First-principles data

When Ti3HfSi4 [Pmmm] is calculated with PBE, the ΔE_f is -0.50 eV/atom.
When HfZrN2 [P4mm] is calculated with rSCAN (remark: doubtful: it includes the strain energy of another functional's geometry), the ΔE_f is -2.00 eV/atom.
When monoclinic ZnMnS2 [Cm] is calculated with PBEsol, the ΔE_f is -0.66 eV/atom.
When rhombohedral Zr5C2P3 [R-3m] is calculated with PBEsol, the ΔE_f is -1.19 eV/atom.